DFT results

mBEEF run on Hg4S3Se (Pmm2) (remark: doubtful: it includes the strain energy of another functional's geometry) finished: formation energy = -0.17 eV/atom
DFT-LDA run on BaAl2O4 (P6322) (remark: doubtful: it includes the strain energy of another functional's geometry) finished: formation energy = -3.41 eV/atom [experiment: BaAl2O4 (P63): formation enthalpy = -3.4462 eV/atom (298 K)]